First-principles data

Crystal, Symmetry, Case, Method, Result
Pd7Au, Fm-3m, -, r²SCAN, lowest plasmon 21.75 eV
SrLaAuS3, Cmcm, -, r²SCAN, field gradient Vzz (Au) 11.4 ×10²¹ V/m²; field gradient's asymmetry (Au) 0.99; quadrupole coupling size (Au) 151 MHz; highest NQR line (Au) 87.3 MHz
FeVSe3, P21, -, r2SCAN+rVV10, hole mass (along b) 3.0 m_e; hole mass (at 3° from a) 3.4 m_e; hole mass (at 3° from the normal to the ab plane) 12 m_e
hexagonal TcIr, P-6m2, 193Ir Mössbauer spectrum, r²SCAN, quadrupole splitting (Ir) -1.14 mm/s; field gradient Vzz (Ir) -7.40 ×10²¹ V/m²; field gradient's asymmetry (Ir) 0.00